DFT results

We ran r2SCAN+rVV10 on non-crystalline Hf₁₈.₅Sc₁₇.₈O₆₃.₇ (remark: a learned potential made the glass) and found that its mean Born effective charge of hafnium is 4.92 e, its mean Born effective charge of oxygen is -2.49 e and its mean Born effective charge of scandium is 3.78 e.
We ran r2SCAN+rVV10 on non-crystalline Ti₁₃.₄Ta₁₂.₈Si₃.₅Ba₂.₂O₆₈.₁ (remark: a learned potential made the glass) and found that its mean Born effective charge of barium is 2.96 e, its mean Born effective charge of oxygen is -2.42 e, its mean Born effective charge of silicon is 3.93 e, its mean Born effective charge of tantalum is 6.29 e and its mean Born effective charge of titanium is 4.91 e.
We ran r2SCAN+rVV10 on amorphous Zr50Hf30La20 oxynitride with 15% N (remark: a learned potential made the glass) and found that its mean Born effective charge of hafnium is 4.91 e, its mean Born effective charge of lanthanum is 4.34 e, its mean Born effective charge of nitrogen is -3.23 e, its mean Born effective charge of oxygen is -2.65 e and its mean Born effective charge of zirconium is 5.02 e.
We ran r2SCAN+rVV10 on amorphous Hf36Ta29Al18Zr17 oxide (remark: a learned potential made the glass) and found that its mean Born effective charge of aluminum is 3.06 e, its mean Born effective charge of hafnium is 5.12 e, its mean Born effective charge of oxygen is -2.41 e, its mean Born effective charge of tantalum is 5.81 e and its mean Born effective charge of zirconium is 5.18 e.